Computed values

Crystal & Space group & Theory & Result \\
\hline
InBiTeSe₂ & R3m & r2SCAN with spin-orbit coupling & uniaxial spin fraction at the CB edge (r2SCAN) 89 %; r²SCAN spin-splitting energy ΔE at the CBM 191 meV; r2SCAN spin splitting at the valence band maximum 136 meV; r2SCAN k-linear spin-splitting coefficient at the CBM 1.23 eV Å; valley splitting Δ_v of the valence band edge at the r²SCAN level 0.000 meV \\
InPb₃PSe₃ & R3m & r2SCAN with spin-orbit coupling & uniaxial spin fraction at the CB edge (r2SCAN) 50 %; r²SCAN spin-splitting energy ΔE at the CBM 3 meV; fraction of the valence-band-edge spin texture along a single axis (r2SCAN) 50 %; r2SCAN spin splitting at the valence band maximum 119 meV; r2SCAN Rashba coefficient α_R at the CBM 0.34 eV Å \\
CdIn2Se4 & I-42m & r2SCAN with spin-orbit coupling & uniaxial spin fraction at the CB edge (r2SCAN) 50 %; overall single-axis fraction of the CBM spin texture (r2SCAN) 50 %; valley splitting Δ_v of the valence band edge at the r²SCAN level 0.000 meV \\
AgInTe2 & Pmc21 & r2SCAN with spin-orbit coupling & uniaxial spin fraction at the CB edge (r2SCAN) 87 %; r²SCAN spin-splitting energy ΔE at the CBM 0.000 meV; fraction of the valence-band-edge spin texture along a single axis (r2SCAN) 76 %; r2SCAN spin splitting at the valence band maximum 0.000 meV; r2SCAN k-linear spin-splitting coefficient at the CBM 0.17 eV Å \\
InPb₂Se₂I & P3m1 & r2SCAN with spin-orbit coupling & uniaxial spin fraction at the CB edge (r2SCAN) 68 %; r²SCAN spin-splitting energy ΔE at the CBM 58 meV; fraction of the valence-band-edge spin texture along a single axis (r2SCAN) 50 %; r2SCAN spin splitting at the valence band maximum 54 meV; r2SCAN Rashba coefficient α_R at the CBM 1.30 eV Å \\
sulvanite-type NbCu₃Te₄ & - & r2SCAN with spin-orbit coupling & uniaxial spin fraction at the CB edge (r2SCAN) 50 %; r²SCAN spin-splitting energy ΔE at the CBM 2 meV; r2SCAN spin splitting at the valence band maximum 2 meV; Δ_SO (r2SCAN+SOC) 0.261 eV; r2SCAN k-linear spin-splitting coefficient at the CBM 0.11 eV Å \\
Bi2InSe4I & R3m & r2SCAN with spin-orbit coupling & uniaxial spin fraction at the CB edge (r2SCAN) 50 %; r²SCAN spin-splitting energy ΔE at the CBM 172 meV; r2SCAN spin splitting at the valence band maximum 133 meV; r2SCAN k-linear spin-splitting coefficient at the CBM 1.61 eV Å; valley splitting Δ_v of the valence band edge at the r²SCAN level 0.000 meV \\
SnHf₃O₈ & P2 & r2SCAN with spin-orbit coupling & uniaxial spin fraction at the CB edge (r2SCAN) 89 %; r²SCAN spin-splitting energy ΔE at the CBM 7 meV; r2SCAN spin splitting at the valence band maximum 1 meV; r2SCAN Rashba coefficient α_R at the CBM 0.14 eV Å; Rashba parameter at the VBM (r2SCAN) 0.04 eV Å \\